DFT results

## thulium manganese germanide TmMnGe [P-62m], (10-10) facet, terminated by Mn over TmMnGe
r2SCAN results
E_vac − EF: 3.65 eV

## lutetium iridium boride LuIr3B2 [P6/mmm], (10-10) facet, terminated by LuIr over B
r2SCAN results
E_vac − EF: 4.91 eV

## Co21Ge2B6 [Fm-3m], (1 0 0) facet, terminated by B over 2 Ge
r2SCAN results
E_vac − EF: 4.84 eV

## gamma-Sn3N4, (1 1 1) facet, terminated by a half-occupied layer of Sn over Sn and 3 N
r2SCAN results
E_vac − EF: 5.43 eV

## Sr-Ni-Al compound SrNi2Al9 [P6/mmm], (10-10) facet, terminated by a half-occupied layer of SrAl over 2 Al
r2SCAN results
E_vac − EF: 3.56 eV

## copper vanadium oxide CuV6O15 [P-1], (0 1 0) facet, terminated by Cu over 2 O, Cu, 2 O, 3 O, O, 2 V, 2 O and V
r2SCAN results
E_vac − EF: 6.62 eV

## Ce-Ir compound CeIr2 [Fd-3m], (1 0 0) facet, terminated by a half-occupied layer of Ce over 2 Ir
r2SCAN results
E_vac − EF: 3.50 eV

## zirconium tungsten silicide Zr2WSi2 [P4/mbm], (1 1 0) facet, terminated by Si over Zr
r2SCAN results
E_vac − EF: 4.21 eV

## molybdenum sulfide Mo3S4 [P-1], (0 1 0) facet, terminated by S over S, 2 Mo and 2 Mo
r2SCAN results
E_vac − EF: 4.89 eV

## inverse Heusler Mn2RhGa, (1 1 0) facet, terminated by Mn2RhGa over Mn2RhGa
r2SCAN results
E_vac − EF: 4.56 eV

## antiperovskite La3AlC, (1 0 0) facet, terminated by LaAl over La2C
r2SCAN results
E_vac − EF: 2.76 eV

## La-Sn compound La5Sn3 [I4/mcm], (2 1 1) facet, terminated by La over La and La
r2SCAN results
E_vac − EF: 2.63 eV

## La3Ni4P4O2 [I4/mmm], (1013) facet, terminated by La over O (out of Ni2P2O), O (out of Ni2P2O), La, La, NiPO (out of Ni2P2O), NiPO (out of Ni2P2O), La, La, NiPO (out of Ni2P2O), NiPO (out of Ni2P2O) and La
r2SCAN results
E_vac − EF: 3.30 eV

## Bi2AsTe [R-3m], (0001) surface, ending in Te over Bi
r²SCAN+rVV10 results
E_vac − EF: 4.72 eV

## Mg-Hf-Rh-In compound MgHfRhIn [P4mm], (0 0 1) facet, terminated by In over Hf
r2SCAN results
E_vac − EF: 3.77 eV

## Ag-Sn compound Ag3Sn [I4/mmm], (1 1 2) facet, terminated by Ag3Sn over Ag3Sn
r2SCAN results
E_vac − EF: 4.48 eV

## Ba-Ag-Ga-Sn compound BaAg2GaSn [Imm2], (0 0 1) facet, terminated by Ba over Ga
r2SCAN results
E_vac − EF: 1.99 eV

## tantalum cobalt boride TaCo2B [P2_1/c], (0 1 0) facet, terminated by 2 Co over TaB
r2SCAN results
E_vac − EF: 4.40 eV

## ordered Hf0.75Zr0.25N [P6_3/mmc], (10-11) facet, terminated by N (out of HfN2) over Hf (out of HfN2), Zr (out of ZrN), N (out of ZrN), N, N (out of HfN2), Hf, Hf, HfN (out of HfN2), ZrN, Hf, N (out of ZrN) and N
r2SCAN results
E_vac − EF: 2.85 eV

## Zr-Ru-Ir-Ga compound ZrRuIrGa [F-43m], (1 1 0) facet, terminated by ZrRuIrGa over ZrRuIrGa
r2SCAN results
E_vac − EF: 4.28 eV

## Ba2Mn3Sb2O2 [I4/mmm], (1 0 3) facet, terminated by MnO over BaMn
r2SCAN results
E_vac − EF: 2.65 eV

## Ru-Ga compound RuGa3 [P4_2/mnm], (0 0 1) facet, terminated by Ga over Ga
r2SCAN results
E_vac − EF: 3.90 eV

## Ba-Zn-Sn compound BaZn2Sn2 [P4/nmm], (0 0 1) facet, terminated by Zn over 2 Sn
r2SCAN results
E_vac − EF: 3.76 eV

## titanium sulfide Ti8S3 [C2/m], (2 0 -1) facet, terminated by S (out of TiS) over TiS
r2SCAN results
E_vac − EF: 3.84 eV